Calculated properties

Within r²SCAN, the (111) surface of BaPd4Sb3 [Cmcm] (remark: perhaps lowered by a distortion) is found to have a γ<sub>surf</sub> of 0.69 J/m^2.
Cs<sub>9</sub>In<sub>5</sub>As<sub>8</sub> [Ccce, #68] was studied in r²SCAN+rVV10, where its D<sub>calc</sub> equals 4.90 g/cm³ and its cohesive energy per atom equals 2.63 eV atom⁻¹.
Cu<sub>2</sub>ZnSiSe<sub>2</sub>S<sub>2</sub> [C2, #5] was studied in phonons at Γ and the response to a field (r²SCAN), where its static relative permittivity supplied to AMSET equals 9.8 and its effective polar phonon frequency in energy units equals 32 meV.
Within r²SCAN, Y<sub>2</sub>O<sub>3</sub> [R-3c, #167] is found to have a clamped-ion permittivity ε<sub>∞</sub> computed with the r2SCAN functional of 3.86. Experiment gives Y2O3 (Ia-3) an electronic permittivity of 3.64.
ScZnGaGe [Pmmm, #47] was studied in r²SCAN, where its magnetic moment equals 0.00 μB per atom.
Within r²SCAN, the (021) face of HfZrO [Cmmm, #65] is found to have a γ<sub>surf</sub> of 1.56 J/m^2.
Within PBEsol, Nb<sub>6</sub>N<sub>7</sub> [R-3, #148] is found to have a D<sub>calc</sub> of 7.67 g/cm³, an energy above the convex hull of competing phases of 62 meV per atom and a DOS at the Fermi level of 0.29 per eV per atom.
Within r²SCAN, orthorhombic LaYO<sub>3</sub> [Pnma, #62] is found to have a clamped-ion dielectric permittivity ε(∞) of 4.25, a lowest zone-center optical phonon frequency of 64 cm⁻¹, a highest zone-centre phonon wavenumber with the longitudinal-optical (LO) correction of 612 cm⁻¹ and an average frequency ω<sub>avg</sub> of the polar lattice vibrations of 88 cm⁻¹.
Hf<sub>2</sub>N<sub>2</sub>Cl [P-3m1, #164] was studied in r²SCAN, where its calculated VBM–CBM gap equals 0.00 eV.
The (010) face of Bi<sub>2</sub>Sb [Imma, #74] was studied in r²SCAN+rVV10, where its γ<sub>surf</sub> equals 0.36 J/m^2.
Rb<sub>2</sub>UWSb<sub>2</sub>O<sub>12</sub> [Pmc2<sub>1</sub>, #26] was studied in r²SCAN, where its formation energy per atom equals -2.27 eV atom⁻¹.
Within optB86b-vdW, Hf(SO<sub>4</sub>)<sub>2</sub> [P-3m1, #164] is found to have a magnetic moment of 0.00 μB per atom.
WSi<sub>4</sub>As<sub>2</sub>P<sub>4</sub> [P-6m2, #187] (temperature: 300) was studied in r²SCAN+rVV10, where its r2SCAN BTE 4ph share of heat-carrying phonon scattering at room temperature equals 10.3 % and its Λ<sub>50</sub> at room temperature (phonon BTE, r2SCAN) equals 255.7 nm.
Within r²SCAN+U, Ca<sub>5</sub>Mg<sub>4</sub>V<sub>6</sub>O<sub>24</sub> [I4<sub>1</sub>22, #98] is found to have a formation energy per atom of -2.95 eV atom⁻¹.
Within r²SCAN, LiGaTi<sub>2</sub>O<sub>6</sub> [Cm, #8] is found to have a V/N of 10.1 Å3/atom.
RhSbSe [P2<sub>1</sub>3, #198] was studied in r²SCAN+rVV10, where its bulk modulus equals 128 GPa.